Calculated properties

formula	symmetry	theory	formation enthalpy [eV atom⁻¹]
neptunium osmium silicide (NpOs2Si2)	I4/mmm, tetragonal	r2SCAN	-0.68